ruthenium (0001) bearing a complete H adlayer in the fcc positions, C atom (in C4HF6; bonded to 3 F and C) of reacted hexafluorobutadiene (turned into C4HF6 (with H from the slab, on Ru)), adsorbed at an areal density of 0.99/nm² by RPBE ΔSCF on r²SCAN+rVV10 geometries (remark: not checked against measurements; other products may be lower) → ΔBE(C 1s) vs. C bonded to 2 F and C in C4F6(g) after adding Φ of the adsorbate-free surface 0.12 eV
amorphous SiO2 with 4.1 Si-CH3 groups/nm², C atom (in C11H20O2; bonded to 2 C and O) of reacted 2,2,6,6-tetramethyl-3,5-heptanedione (enol) (turned into C12H23O2 (with CH3 from the slab, on Si)), adsorbed at an areal density of 0.34/nm² by PBEsol ΔSCF on r²SCAN+rVV10 geometries (remark: not checked against measurements; one small patch, and a learned potential made the glass; other products may be lower) → core-level C 1s binding-energy shift (relative to C bonded to O and 2 C in gaseous Hthd, 1.32, 1.37 and 1.51 Å from its heavy neighbours) -1.65 eV
unpassivated silicon (100) in the p(2×2) tilted-dimer structure, C atom (bonded to H and 2 C, and to Si of the surface; one of 4 alike) of intact adsorbed benzene, adsorbed at an areal density of 0.85/nm² by HSE06 ΔSCF on r²SCAN+rVV10 geometries (remark: not checked against measurements) → core-level C 1s binding-energy shift (relative to C bonded to H and 2 C in gaseous C6H6) -1.05 eV
clean (111) surface of iridium, C atom (bonded to 2 H, C and S) of intact adsorbed BuSH, adsorbed at an areal density of 0.98/nm² by PBEsol ΔSCF on r²SCAN+rVV10 geometries (remark: not checked against measurements) → core-level C 1s binding-energy shift (relative to C bonded to 2 H, C and S in gaseous BuSH, after adding the adsorbate-free surface's work function) -0.91 eV
surface-hydroxylated m-HfO2(-111) (2.3 OH_t and 2.3 OH_br per nm²), C atom (in C12H14Hf; bonded to 3 C and Hf; C-C 1.41 to 1.49 Å, C-Hf 2.62 Å) of the adsorbed product of the step O-H* + O-Hf(MeCp)2(OMe)* → (O)2Hf(MeCp)2* + MeOH (earlier: Hf(MeCp)2Me(OMe) binds at O-H and loses Me as CH4), adsorbed at an areal density of 0.76/nm² by PBEsol ΔSCF on r²SCAN+rVV10 geometries (remark: not checked against measurements; the product may have lower forms) → core-level C 1s binding-energy shift (relative to C bonded to 3 C and Hf in gaseous Hf(MeCp)2Me(OMe)) -0.20 eV